{"formula": "Ca4ZrTi3Si4O20", "sg": "P-1", "xc": "DFT (r2SCAN)", "Zr 4d orbital occupancy per atom": 1.7, "mean energy of the filled zirconium 4d states measured from the valence band edge [eV]": -3.12, "Ti 3d orbital occupancy per atom": 1.9, "mean energy of the filled titanium 3d states measured from the valence band edge [eV]": -2.97, "Si 3p orbital occupancy per atom": 0.9, "mean energy of the filled silicon 3p states measured from the valence band edge [eV]": -3.97}